sandwich of non-crystalline ZrO<sub>2</sub> between TiN(001) slabs (oxygen content raised by 5.2 atoms per nm²), Zr atom (bonded to 7 O at 1.99 to 2.79 Å; bonded to the added O; 3.6 Å into the amorphous ZrO2 from the electrode's outer plane) at interstitial O (1.7 Å into the amorphous ZrO2 from the electrode's outer plane) in a stack by r2SCAN meta-GGA (remark: one small model of the interface; includes a wider rearrangement of the stack; atoms move off their sites) => Bader charge of Zr (ground state) 2.66 e, gain of electrons on the atom with a core hole (in the bands within about 1 eV of the Fermi level) 0.18
a-Al<sub>2</sub>O<sub>3</sub> (7.2 OH/nm²), reaction SiMe2(C2H4CF3)(NMe2) → SiMe2(C2H4CF3)* + NMe2* (SiMe2(C2H4CF3)(NMe2) = (dimethylamino)dimethyl(3,3,3-trifluoropropyl)silane), 1.11 nm² cell by r2SCAN+rVV10 (remark: not checked against measurements; one patch of a glass that a learned potential made; other bonds change too; the slab has a lower form) => reaction energy (from the separated reactants to the adsorbed products) 0.00 eV